Simulation summary

Formula & Case & Method & Remark & Quadrupole coupling C_Q of ⁷¹Ga [MHz] \\
\hline
amorphous InGaZnO4 quenched at 270 K/ps & Ga atom (bonded to 4 O; 3.40 Å from the defect) at interstitial H (charge +1; as a hydroxyl; nearest metals Ga at 2.5 Å, Zn at 2.5 Å, Ga at 2.7 Å, Ga at 3.4 Å and In at 3.4 Å) & LAK on r²SCAN geometries & such values missed their lab check; a learned potential made the glass & -19.8 \\